MACE-MPA-0 (machine-learned potential) gives Zn4FeSc2Ge2 (I4/mmm) a polycrystalline shear modulus in the Voigt-Reuss-Hill approximation of 40.94 GPa, a Young's modulus (Voigt–Reuss–Hill average) of 106.9 GPa, an elastic modulus C11 of 136.3 GPa, an elastic modulus C12 of 63.39 GPa, an elastic modulus C13 of 71.16 GPa and an elastic modulus C33 of 140.3 GPa.